Computed values

formula; space group; method; net spin moment [μB/atom]
InTa6Cl18; R-3; r2SCAN meta-GGA; 0.00
Sr9Pb3N2; P-3m1; r2SCAN meta-GGA; 0.06